Ni3Pb2S2 (R-3m): calculated and measured properties

Density. Calculations give 8.431 g/cm³ with DFT (PBE), 8.73 g/cm³ with DFT (r2SCAN), 8.92 g/cm³ with r2SCAN+rVV10 and 9.053 g/cm³ with DFT (PBEsol). Measurements give 8.867 g/cm³ (β, shandite, X-ray).

Lattice constant a. Calculations give 5.632 Å with DFT (r2SCAN), 5.554 Å with DFT (PBEsol) and 5.69 Å with DFT (PBE). In the lab it is 5.576 Å (shandite) and 5.565 Å (shandite).

Lattice constant c. Calculations give 13.48 Å with DFT (PBEsol), 13.77 Å with DFT (PBE) and 13.59 Å with DFT (r2SCAN). Experiment gives 13.579 Å (shandite), 13.658 Å (shandite) and 13.631 Å (shandite).